Simulation summary

Compound; Space group; Case; Theory; Remark; ΔE_sub [eV]
Ti3Al; P63/mmc; Mg substituting for Ti, 1 in 18; DFT (LDA); doubtful: it includes the strain energy of another functional's geometry; 0.92
Ti3Fe4P4; Immm, orthorhombic; vanadium at the titanium position (6-fold site), substitution level 1/9; SevenNet-0 (machine-learned potential); -; 1.04
HfMoAs; P31m, trigonal; tin at the arsenic position (Sn_{As}) (9-fold site), substitution level 1/9; r²SCAN+SOC; doubtful: it includes the strain energy of another functional's geometry; 1.97
rhombohedral Al4C3; R-3m; Sb substituting for C (5-fold site), 1 in 27; DFT-r2SCAN; -; 6.60
L12 PtCu3; -; cadmium at the copper position (Cd_{Cu}), substitution level 1/24; SOGGA; -; 0.04
MgCd2SeTe2; P1, triclinic; sulfur at the selenium position (S_{Se}) (next to 2 Cd and 2 Mg), substitution level 1/6; SevenNet-0 (machine-learned potential); -; -0.09
Al7P2As5; Imm2; Sb substituting for As (site 3 of 3), 1 in 10; SevenNet-0+D3(BJ) (machine-learned potential); -; 0.82
double perovskite K2LiAlH6; -; strontium at the potassium position (Sr_{K}), substitution level 1/8; DFT-HSE06; doubtful: it includes the strain energy of another functional's geometry; 0.35
Mg3Cd3S2Se4; P3m1; Cl substituting for S (next to 4 Mg), 1 in 8; WC; doubtful: it includes the strain energy of another functional's geometry; 1.04
MoSi2-type Cr2Al; -; iridium at the aluminum position (Ir_{Al}), substitution level 1/9; r²SCAN+rVV10; doubtful: it includes the strain energy of another functional's geometry; 0.34
La2Pt4PdGa3; C222, orthorhombic; tin at the gallium position (Sn_{Ga}) (8-fold site), substitution level 1/9; DFT-r2SCAN; -; -0.01
SnGe5Te6; Cm; In substituting for Ge (site 4 of 5), 1 in 15; MACE-MPA-0 (machine-learned potential); -; -0.31
Pd5GaP; P4/mmm; Zn substituting for Ga, 1 in 4; PET-OMat-S (machine-learned potential); -; 0.38
Ta2Co3Si; P63/mmc; Ga substituting for Si, 1 in 6; DFT-HSE06; -; 1.41
Sn5Ge7; P3m1, trigonal; boron at the germanium position (B_{Ge}) (site 1 of 7), substitution level 1/21; PET-OMAD-S (machine-learned potential); -; 1.46
Heusler Co2MnGa; -; niobium at the gallium position (Nb_{Ga}), substitution level 1/8; MACE-MPA-0 (machine-learned potential); -; 0.73
Ti3FeAl3Si2; P31m; Ni substituting for Si, 1 in 6; DFT (LDA); doubtful: it includes the strain energy of another functional's geometry; 0.03
W; Pm-3n; Mn substituting for W (12-fold site), 1 in 32; AM05; doubtful: it includes the strain energy of another functional's geometry; 0.14
Fr2NaAsBr6; Fm-3m; P substituting for As, 1 in 4; OFR2; -; 0.76
wurtz-stannite copper zinc silicon sulfide; -; germanium at the silicon position (Ge_{Si}), substitution level 1/4; BEEF-vdW; doubtful: it includes the strain energy of another functional's geometry; 0.89
Ta2Nb10Sn3As; Pmmm; Pb substituting for Sn (next to 10 Nb and 2 Ta), 1 in 6; PET-MAD-S 1.6 (machine-learned potential); -; 1.02
TiCo6P4; P-6m2, hexagonal; sulfur at the phosphorus position (S_{P}) (6-fold site), substitution level 1/12; DFT-HSE06; -; 0.96
MgFeAlO4; Imma, orthorhombic; chlorine at the oxygen position (Cl_{O}) (next to 2 Al, 1 Fe and 1 Mg), substitution level 1/16; DFT-r2SCAN; -; 3.17
Cs2ZnSnTe4; I-42m, tetragonal; lead at the tin position (Pb_{Sn}), substitution level 1/4; PET-OMat-S (machine-learned potential); -; 0.62
CsKMgPb; Pm, monoclinic; antimony at the lead position (Sb_{Pb}), substitution level 1/12; DFT-HSE06; -; -0.98
VCoPtPd; I-4m2, tetragonal; iron at the cobalt position (Fe_{Co}), substitution level 1/8; PET-OMat-S (machine-learned potential); -; -0.04
La4Si2Sb; I-42d; Ga substituting for Si, 1 in 8; DFT (LDA); doubtful: it includes the strain energy of another functional's geometry; 0.50
SiC2N4; Pn-3m, cubic; molybdenum at the silicon position (Mo_{Si}), substitution level 1/8; DFT-PBEsol; -; 3.49
B2 PdCu; -; lutetium at the palladium position (Lu_{Pd}), substitution level 1/16; DFT-PBEsol; -; -1.91
rhombohedral double perovskite Ba2BiTaO6; -; cobalt at the bismuth position (Co_{Bi}), substitution level 1/4; DFT-HSE06; doubtful: it includes the strain energy of another functional's geometry; -0.04
Ag8Sn3; C2/m; Al substituting for Sn (next to 11 Ag and 1 Sn), 1 in 9; r²SCAN+SOC; doubtful: it includes the strain energy of another functional's geometry; -0.22
Na2InBiI6; R3; Hf substituting for Bi, 1 in 4; DFT-PBEsol; -; -0.90